Simulation summary

r²SCAN gives As2GePd3Sc3 (space group #189) a mass density of 7.32 g/cm³, an energy above the lowest-energy combination of other phases of 12 meV per atom, a cohesive energy (E_coh) of 4.93 eV/atom and a total DOS at the Fermi energy of 0.41 per eV per atom.
PBE predicts that VWB3 (space group Cmcm) has a mass density of 9.91 g/cm³, a cohesive energy (E_coh) of 7.09 eV/atom and a total DOS at the Fermi energy of 0.40 per eV per atom.
r²SCAN predicts that Gd2N3Zr2 (space group #12) has a mass density of 8.05 g/cm³, an energy above the lowest-energy combination of other phases of 41 meV per atom, a cohesive energy (E_coh) of 6.43 eV/atom and a total DOS at the Fermi energy of 0.28 per eV per atom.
r²SCAN predicts that GdRhAs (space group I41md) has a mass density of 9.16 g/cm³, a cohesive energy (E_coh) of 5.30 eV/atom and a total DOS at the Fermi energy of 0.38 per eV per atom.
PBE predicts that Hf2Ir2Sn (space group #127) has a mass density of 14.99 g/cm³, an energy above the lowest-energy combination of other phases of 35 meV per atom, a cohesive energy (E_coh) of 6.89 eV/atom and a total DOS at the Fermi energy of 0.17 per eV per atom.
r2SCAN+U predicts that CsF3Fe (space group #15) has a mass density of 5.00 g/cm³ and an energy above the lowest-energy combination of other phases of -18 meV per atom.
r2SCAN+D4 predicts that NbI2Br2 (space group P-1) has a mass density of 4.97 g/cm³ and an energy above the lowest-energy combination of other phases of 26 meV per atom.
r2SCAN+U predicts that NaO6W2 (space group #123) has a mass density of 7.14 g/cm³, an energy above the lowest-energy combination of other phases of -3 meV per atom and a total DOS at the Fermi energy of 0.12 per eV per atom.
r²SCAN predicts that Nb3Ni4Sb4 (space group Pmm2) (no spin) has a mass density of 8.00 g/cm³, a cohesive energy (E_coh) of 4.64 eV/atom and a total DOS at the Fermi energy of 0.78 per eV per atom.
r²SCAN predicts that V2CH2 (space group #164) has a mass density of 5.27 g/cm³, a cohesive energy (E_coh) of 4.77 eV/atom and a total DOS at the Fermi energy of 0.53 per eV per atom.
PBE predicts that HfTa2B6 (space group C2/m) has a mass density of 11.83 g/cm³, an energy above the lowest-energy combination of other phases of 1 meV per atom, a cohesive energy (E_coh) of 7.46 eV/atom and a total DOS at the Fermi energy of 0.25 per eV per atom.
r²SCAN predicts that Fe4P12Ti (space group #204) has a mass density of 4.66 g/cm³, an energy above the lowest-energy combination of other phases of 140 meV per atom, a cohesive energy (E_coh) of 4.12 eV/atom and a total DOS at the Fermi energy of 0.25 per eV per atom.
r2SCAN+rVV10 predicts that GeLi2O6Te (space group #146) has a mass density of 5.04 g/cm³, an energy above the lowest-energy combination of other phases of -17 meV per atom and a cohesive energy (E_coh) of 4.49 eV/atom.
PBE predicts that BCoTa (space group #62) has a mass density of 12.68 g/cm³, a cohesive energy (E_coh) of 7.09 eV/atom and a total DOS at the Fermi energy of 0.79 per eV per atom.
r²SCAN predicts that CuGa2Nb3 (space group #63) (no spin) has a mass density of 8.35 g/cm³, a cohesive energy (E_coh) of 4.98 eV/atom and a total DOS at the Fermi energy of 0.529 per eV per atom.
r²SCAN gives Li3Sn (space group #166) a mass density of 3.23 g/cm³, an energy above the lowest-energy combination of other phases of -4 meV per atom, a cohesive energy (E_coh) of 2.43 eV/atom and a total DOS at the Fermi energy of 0.15 per eV per atom.
r²SCAN gives InPt2Sc2 (space group #127) a mass density of 10.38 g/cm³, an energy above the lowest-energy combination of other phases of 2 meV per atom, a cohesive energy (E_coh) of 5.51 eV/atom and a total DOS at the Fermi energy of 0.51 per eV per atom.
r²SCAN predicts that Ca6HgO2Pb (space group #225) has a mass density of 5.03 g/cm³, an energy above the lowest-energy combination of other phases of 51 meV per atom, a cohesive energy (E_coh) of 3.76 eV/atom and a total DOS at the Fermi energy of 0.57 per eV per atom.
r²SCAN gives CsNiCl3-type Br3CdCs a mass density of 4.56 g/cm³, an energy above the lowest-energy combination of other phases of -24 meV per atom and a cohesive energy (E_coh) of 2.65 eV/atom. Experimentally, Br3CdCs (P63/mmc) has a density of 4.77 g/cm³ (hexagonal).
r²SCAN predicts that double perovskite CoO6ReSr2 has a mass density of 7.04 g/cm³, an energy above the lowest-energy combination of other phases of -16 meV per atom and a cohesive energy (E_coh) of 5.63 eV/atom.
LDA gives Bi4Cd2NaSr2 (space group #12) a mass density of 7.91 g/cm³ and a total DOS at the Fermi energy of 0.33 per eV per atom.
r²SCAN gives CaCo (space group #194) a mass density of 3.60 g/cm³, a cohesive energy (E_coh) of 3.10 eV/atom and a total DOS at the Fermi energy of 1.078 per eV per atom.
r2SCAN+rVV10 gives BaCuP (space group #198) a mass density of 5.67 g/cm³ and a cohesive energy (E_coh) of 4.18 eV/atom.
r²SCAN gives Pt2TaZn (space group #139) a mass density of 17.25 g/cm³, an energy above the lowest-energy combination of other phases of 92 meV per atom, a cohesive energy (E_coh) of 5.78 eV/atom and a total DOS at the Fermi energy of 0.62 per eV per atom.
r²SCAN predicts that NbRe (space group #221) has a mass density of 14.27 g/cm³, a cohesive energy (E_coh) of 7.34 eV/atom and a total DOS at the Fermi energy of 0.22 per eV per atom. When Nb0.5Re0.5 (alloy, σ, P42/mnm) is measured, the density is 14.4 g/cm³.
r2SCAN+D4 predicts that GeH4 (space group #44) has a mass density of 2.21 g/cm³ and an energy above the lowest-energy combination of other phases of 226 meV per atom.
r2SCAN+D3 predicts that Cl2Zr (space group #62) has a mass density of 4.00 g/cm³ and an energy above the lowest-energy combination of other phases of 45 meV per atom.
r2SCAN+rVV10 predicts that Cs2F6MgPd (space group #139) has a mass density of 5.10 g/cm³ and a cohesive energy (E_coh) of 4.15 eV/atom.
r²SCAN gives K5Mo3Re8O31 (space group Amm2) a mass density of 7.10 g/cm³, an energy above the lowest-energy combination of other phases of 58 meV per atom, a cohesive energy (E_coh) of 5.53 eV/atom and a total DOS at the Fermi energy of 0.25 per eV per atom.
r²SCAN gives CdLu3N (space group #221) a mass density of 10.62 g/cm³, an energy above the lowest-energy combination of other phases of -42 meV per atom, a cohesive energy (E_coh) of 4.77 eV/atom and a total DOS at the Fermi energy of 0.14 per eV per atom.
r2SCAN+rVV10 predicts that CsRb2TaTe5 (space group #1) has a mass density of 5.52 g/cm³, an energy above the lowest-energy combination of other phases of 31 meV per atom, a cohesive energy (E_coh) of 3.45 eV/atom and a total DOS at the Fermi energy of 0.38 per eV per atom.
r²SCAN gives Ni3PtZn4 (space group #139) a mass density of 10.70 g/cm³, a cohesive energy (E_coh) of 3.54 eV/atom and a total DOS at the Fermi energy of 0.276 per eV per atom.